Computed values

With DFT-PBE, we obtain for Nb2AlC MAX phase in P63/mmc (-2% biaxial strain in the (11-20) plane) a V/N of 14.3 Å³/atom.